- Co2PdMn (space group P4mm, no. 99): GGA-PBE a 2.789 Å, length of lattice vector c 13.10 Å, theoretical density 9.105 g/cm3, average nearest-neighbor distance 2.518 Å